Computed values

Within r²SCAN+rVV10, the reaction SiH2Cl2(g) + Cl* → H* + SiHCl3(g) (exchange with a surface group; the two bonds swap partners) at a surface Ge atom on chlorine-passivated germanium (111) surface (surface supercell of 1.25 nm²) is found to have a R(H-Ge) in the transition-state geometry, new bond of 1.78 angstrom, a R(Si-Cl) in the transition-state geometry, new bond of 2.35 angstrom, a TS bond length of the H–Si bond that is cleaved of 1.77 angstrom, a TS bond length of the Ge–Cl bond that is cleaved of 2.47 angstrom and a νi(TS), lower bound of 376 cm-1.